- TaNi$_{2}$(001) (I4/mmm) grown on C(100) (Fd$\bar{3}$m), lattice match 2: r²SCAN+rVV10 smallest cross-interface atomic separation 1.80 Å, interface dipole Δ -0.672 eV
- R-3m GeSb2Te4(0001) on P63mc CdSe(10-10): r²SCAN+rVV10 ideal work of separation (W$_{sep}$) 0.352 J m-2, smallest cross-interface atomic separation 3.16 Å, interface dipole Δ -0.689 eV
- ZnGeN$_{2}$(010) (Pna2$_{1}$) deposited on HfO$_{2}$(110) (Fm$\bar{3}$m): r²SCAN+rVV10 with HSE06 band edges barrier height for holes going from ZnGeN$_{2}$ to HfO$_{2}$ 1.63 eV, barrier height for electrons going from HfO$_{2}$ to ZnGeN$_{2}$ -0.538 eV
- Ag(111) (Fm$\bar{3}$m) grown on Ba$_{2}$TiO$_{4}$(10$\bar{1}$) (P2$_{1}$/c): r²SCAN+rVV10 smallest cross-interface atomic separation 2.22 Å, interface dipole Δ 1.74 eV
- Bi$_{4}$Ge$_{3}$O$_{12}$(110) (I$\bar{4}$3d) grown on Si(110) (Fd$\bar{3}$m): r²SCAN+rVV10 ideal work of separation (W$_{sep}$) 2.09 J m-2, smallest cross-interface atomic separation 1.65 Å, interface dipole Δ -1.12 eV
- HfZrO$_{4}$(110) (P$\bar{1}$) [baddeleyite (110)] deposited on HgI$_{2}$(001) (P4$_{2}$/nmc): r²SCAN+rVV10 with HSE06 band edges barrier height for holes going from HfZrO$_{4}$ to HgI$_{2}$ -0.493 eV, barrier height for electrons going from HgI$_{2}$ to HfZrO$_{4}$ 3.11 eV
- YB$_{2}$(11$\bar{2}$0) (P6/mmm) grown on ZnSnP$_{2}$(110) (I$\bar{4}$2d): r²SCAN+rVV10 smallest cross-interface atomic separation 2.08 Å, interface dipole Δ -1.61 eV
- Ta$_{2}$N(11$\bar{2}$$\bar{1}$) (P$\bar{3}$1m) grown on InP(110) (F$\bar{4}$3m): r²SCAN+rVV10 (remark: this method failed a lab check: work of separation) ideal work of separation (W$_{sep}$) 2.29 J m-2
- lithium niobate-type LiNbO$_{3}$(11$\bar{2}$0) covered by Cu(111): r²SCAN+rVV10 (remark: this method failed a lab check: a work of adhesion's change between two substrates) separation work 0.810 J m-2, work of adhesion W$_{ad}$ (at most 2γ_metal) 0.809 J m-2, θ$_{c}$ 124 °
- Ba$_{2}$CaWO$_{6}$(112) (I4/m) deposited on InP(110) (F$\bar{4}$3m): r²SCAN+rVV10 with HSE06 band edges barrier height for holes going from Ba$_{2}$CaWO$_{6}$ to InP -2.67 eV, barrier height for electrons going from InP to Ba$_{2}$CaWO$_{6}$ 0.195 eV
- Pnma IrGe(001) on C2/m Gd3BiO3(001): r²SCAN+rVV10 smallest cross-interface atomic separation 2.76 Å, interface dipole Δ 2.28 eV
- Fm-3m TaN(100) on R3m InGaZnO4(11-20): r²SCAN+rVV10 smallest cross-interface atomic separation 2.04 Å, interface dipole Δ -0.820 eV
- Cd$_{2}$SeTe(110)/Tm interface: r²SCAN γ$_{int}$ -3.05 J m-2
- TiO$_{2}$(101) (I4$_{1}$/amd) deposited on Al$_{6}$Ge$_{5}$(10$\bar{1}$1) (R$\bar{3}$c): r²SCAN+rVV10 with HSE06 band edges barrier height for holes going from TiO$_{2}$ to Al$_{6}$Ge$_{5}$ -2.96 eV, barrier height for electrons going from Al$_{6}$Ge$_{5}$ to TiO$_{2}$ -0.174 eV
- V$_{6}$Ga$_{2}$N (P$\bar{3}$m1): r²SCAN net spin moment 0.00 μB per atom
- Li(100) (Im$\bar{3}$m) grown on Ag$_{3}$Sn(001) (Pmmn): r²SCAN+rVV10 ideal work of separation (W$_{sep}$) 1.60 J m-2, smallest cross-interface atomic separation 2.64 Å, interfacial contact potential -1.38 eV
- 1T-NbTe2 (P-3m1): r²SCAN+rVV10 enthalpy of formation -0.51 eV per atom
- CaB$_{2}$O$_{4}$(001) (Pbcn) grown on CuInSe$_{2}$(110) (I$\bar{4}$2d): r²SCAN+rVV10 ideal work of separation (W$_{sep}$) 0.364 J m-2, smallest cross-interface atomic separation 2.16 Å, interface dipole Δ -0.752 eV
- interface of β-AlGaO$_{3}$ with β-(Al$_{0.25}$Ga$_{0.75}$)$_{2}$O$_{3}$, pseudomorphic on β-AlGaO$_{3}$(010): a dielectric-dependent hybrid + SOC (remark: this method failed a lab check: barrier for holes) barrier height for holes going from β-AlGaO3 to β-(Al0.25Ga0.75)2O3 -0.0874 eV
- Ba$_{2}$ZrS$_{4}$(001) (I4/mmm) grown on YAlO$_{3}$(100) (Pnma): r²SCAN+rVV10 ideal work of separation (W$_{sep}$) 1.26 J m-2, smallest cross-interface atomic separation 2.56 Å, interface dipole Δ -0.909 eV
- AlAs(110) (F$\bar{4}$3m) deposited on InGaAs$_{2}$(112) (P$\bar{4}$m2) [zincblende (110)]: r²SCAN+rVV10 with HSE06 band edges barrier height for holes going from AlAs to InGaAs$_{2}$ -0.801 eV, barrier height for electrons going from InGaAs$_{2}$ to AlAs 0.619 eV
- Ga$_{2}$O$_{3}$(100) (β-gallia type) covered by Rh(111): r²SCAN+rVV10 with HSE06 band edges Schottky barrier height for electrons 0.802 eV
- K$_{2}$Se(111) (Fm$\bar{3}$m) grown on BaTe$_{3}$(101) (P$\bar{4}$2$_{1}$m): r²SCAN+rVV10 ideal work of separation (W$_{sep}$) 0.363 J m-2, smallest cross-interface atomic separation 2.74 Å, interface dipole Δ -1.96 eV
- AlB$_{2}$(10$\bar{1}$2) (P6/mmm) grown on Cu$_{2}$HgSiTe$_{4}$(001) (I$\bar{4}$2m): r²SCAN+rVV10 smallest cross-interface atomic separation 2.15 Å, interface dipole Δ -0.179 eV